{"compound": "monoclinic gallium oxide", "system": "Zn_Ga-N_O complex, charge state +2, 4-fold coordinated Ga site and 3-fold coordinated O site, C1 symmetry", "method": "r²SCAN", "bond length N-O (at the defect) [Å]": 1.275, "net spin moment [μB]": 2}